First-principles data

Formula, Symmetry, Theory, Remark, B0 [GPa]
LiZrPtIn, "F-43m, cubic", vdW-DF3-opt2, -, 127
VPt₃Zn₂, "P4/mmm, tetragonal", HSE, -, 209
MgRuPb₂O₆, "C2/m, monoclinic", GGA-PBEsol, -, 136
Zr₆Cr₃NiIr₂, "Cmmm, orthorhombic", SevenNet-0 (machine-learned potential), -, 178
V₂IrRh₅, "I4/mmm, tetragonal", PET-OMAD-S (machine-learned potential), -, 277
Ba₄SrTe₅, "R-3m, rhombohedral", PET-OMat-S (machine-learned potential), -, 29
Sr₂TlInBr₂Cl₄, "P1, triclinic", GGA-PBEsol, -, 18
RuRhGa₂, "P4/mmm, tetragonal", HSE, -, 226
TaNb₂N, "C2/m, monoclinic", MACE-MPA-0 (machine-learned potential), -, 261
Ti₄Mo₃Rh, "Pmmm, orthorhombic", MACE-MPA-0 (machine-learned potential), -, 153
Ti₂CO, "I4₁/amd, tetragonal", SevenNet-0 (machine-learned potential), -, 176
Ca₂GaSbO₆, "C2/m, monoclinic", SevenNet-0+D3(BJ) (machine-learned potential), -, 159
Zr₅TaSi₄, "P4/m, tetragonal", PET-OMAD-S (machine-learned potential), -, 131
Ba₄P₂ClBr, "P2/m, monoclinic", GAM, -, 27
MoCoAl₂, "P4/mmm, tetragonal", SevenNet-l3i5 (machine-learned potential), not the ground state; doubtful: it relaxed to a cell whose proportions differ from the given one's by over 8%, 165
Na₂Li₂SrP₂, "R-3m, rhombohedral", MACE-MPA-0 (machine-learned potential), -, 42
Cu₃Ag₃O₂, "P1, triclinic", MACE-MPA-0 (machine-learned potential), -, 102
potassium hexafluoroplatinate(IV), "Fm-3m, cubic", PET-MAD-S 1.6 (machine-learned potential), -, 23
Hf₃TaAs, "Pm-3m, cubic", HSE, -, 128
Sr₂PtP, "Amm2, orthorhombic", GGA-PBEsol, -, 54
BeZn₂CdTe₄, "P-42m, tetragonal", MACE-MPA-0 (machine-learned potential), -, 47
Mg₄VO₅, "I4/m, tetragonal", GGA-PBEsol, not the ground state, 166
Ti₄GaSiC₂, "P-6m2, hexagonal", GGA-PBEsol, -, 163
La3Y3Hg3Mg2Al, Imm2, MACE-MPA-0 (machine-learned potential), -, 47